{"formula": "rhombohedral Zr4C3", "sg": "R-3m, rhombohedral", "xc": "DFT-PBEsol", "ρ [g/cm3]": 6.523, "⟨dNN⟩ [Å]": 2.270, "lattice parameter a [Å]": 3.322, "unit cell dimension c [Å]": 32.03, "average first-shell bond length around the Zr site [Å]": 2.319}
{"formula": "monoclinic ordered Zr0.5Hf0.5O2", "sg": "P2/c, monoclinic", "xc": "r²SCAN+D3(BJ)-ATM", "formation energy [eV/atom]": -3.7}
{"formula": "trigonal Sc2InN3", "sg": "P-3m1, trigonal", "case": "uniaxially strained by +2% along [0001], zero transverse strain", "xc": "DFT-r2SCAN", "⟨dNN⟩ [Å]": 2.275, "shortest center-to-vertex distance in the Sc coordination polyhedron [Å]": 2.258, "maximum first-shell bond length around scandium [Å]": 2.286}
{"formula": "La2FeTiO6", "sg": "P4/mmm", "xc": "CHGNet 0.3.0 (machine-learned potential)", "Hill-averaged shear modulus GH [GPa]": 58.50, "modulus of elasticity (Hill average) [GPa]": 156.9, "second-order elastic constant C11 [GPa]": 240.0, "second-order elastic constant C12 [GPa]": 144.1, "second-order elastic constant C13 [GPa]": 110.5, "second-order elastic constant C33 [GPa]": 268.5}
{"formula": "Mg2LaTaO6", "sg": "P4/mmm", "xc": "DFT-r2SCAN", "density of states N(E) averaged over approximately EF ± 0.2 eV [states/eV per atom]": 0.165}
{"formula": "rhombohedral bismuth sulphide", "sg": "R-3m, rhombohedral", "case": "uniaxially strained by +2% along [11-20]", "xc": "PBEsol+D3(BJ)", "strain energy [meV per atom]": 2.110, "uniaxial stress σ (positive in tension) [GPa]": 1.379}
{"formula": "monoclinic PdNi3Ge2Si2", "sg": "Pm, monoclinic", "case": "biaxial ε∥ = +0.8%, (100) plane", "xc": "PBE+rVV10L", "remark": "doubtful", "strain energy [meV per atom]": 1.231}
{"formula": "tetragonal B2NAs", "sg": "P-4m2, tetragonal", "case": "with the lattice vectors of B2NP", "xc": "DFT-PBE", "remark": "without LO-TO splitting", "maximum zone-center phonon frequency (no LO-TO splitting) [cm-1]": 899}
{"formula": "CoPtCuNi", "sg": "P4mm", "xc": "DFT-PBE", "bare c-axis plasma frequency ωp,c [eV]": 4.965, "ρ × λ (directional average) [10⁻¹⁶ Ω m²]": 7.609, "in-plane ρλ product [10⁻¹⁶ Ω m²]": 6.682, "(ρλ)_c [10⁻¹⁶ Ω m²]": 10.53}
{"formula": "monoclinic ordered AlP0.5As0.5", "sg": "Pm, monoclinic", "xc": "PET-OMat-S+D3(BJ) (machine-learned potential)", "Debye temperature ΘD from the average sound velocity [K]": 443.0}
{"formula": "monoclinic BiSbTe3", "sg": "P21/m, monoclinic", "case": "biaxial ε∥ = +0.5%, (001) plane", "xc": "DFT (LDA)", "remark": "doubtful: the gap is so narrow that the bands may be crossed or inverted", "computed band gap [eV]": 0.0}
{"formula": "rhombohedral Bi2FeGaO6", "sg": "R3, rhombohedral", "xc": "DFT-HSE06", "maximum local spin moment [Bohr magnetons]": 4.182}